Computed values

We ran r²SCAN on IrGa (Pnma) and found that its theoretical density is 14.65 g cm⁻³, its mean nearest-neighbor separation is 2.547 Å, its a-axis lattice constant is 6.162 Å, its cell parameter along the b axis is 2.959 Å, its c is 6.513 Å and its average of the 8 shortest interatomic distances from the Ga site is 2.614 Å.